Computed values

Compound & Space group & System & Functional & Remark & Formation energy [eV/atom] \\
\hline
intermetallic Cr₄In & I4/m & - & PET-OMat-S (machine-learned potential) & not the ground state & 0.30 \\
BeCu₂SiSe₄ & Amm2 & - & SCAN & doubtful: it includes the strain energy of another functional's geometry & -0.41 \\
intermetallic Ti₂Al₃Pt₃ & R3̄m & m/n superlattice, m = 2, n = 2 & HSE06 hybrid DFT & - & -0.81 \\
Sc3TiNiPt & Pmma & 2 + 2 superlattice & AM05 & doubtful: it includes the strain energy of another functional's geometry & -0.50 \\
Nb2ZrTiSi4 & Pm & - & r2SCAN meta-GGA & - & -0.74 \\
Pt3PdCoNiSi3Ge3 & Pm & 1 + 1 superlattice & r2SCAN meta-GGA & - & -0.34 \\
Sr3MgSe2S2 & P4mm & 4 + 4 superlattice & r2SCAN meta-GGA & - & -2.10 \\
ZrNbMo₂SiGe & P2₁ & m/n superlattice, m = 2, n = 2 & r2SCAN meta-GGA & - & -0.56 \\
SrCaMg2Cu4 & P4/mmm & 1 + 1 superlattice & DFT-LDA & doubtful: it includes the strain energy of another functional's geometry & 0.10 \\
intermetallic LaAg₂In₂ & I4/mmm & - & r2SCAN meta-GGA & - & -0.38 \\
MgAgHf₂Zr₂Pd₂ & P4mm & m/n superlattice, m = 2, n = 2 & r2SCAN meta-GGA & - & -0.41 \\
Zr2Co2Ni & Immm & - & r2SCAN meta-GGA & - & -0.22 \\